Computed values

- Cd2SSe (P3m1), +3% biaxial strain in the (11-20) plane: HSE06 calculated energy gap 1.2 eV
- L12 Pt3Zn: TPSS electronic DOS in a window of about ±0.2 eV centered on the Fermi energy 0.910 states/eV per atom